LAK gives Hf5Ta3V4 (space group I4mm) (remark: doubtful: it includes the strain energy of another functional's geometry) an energy of mixing from Ta2V and Hf2V in the P4/nmm structure of 54.62 meV/atom.